Q: What does GFN1-xTB (tight binding) give for Co3PtSi4 (No. 146)?
A: The volume is 13 Å3/atom.

Task: estimate the LDA result for BiSSbTe2 (No. 8).
Answer: volume 29 Å3/atom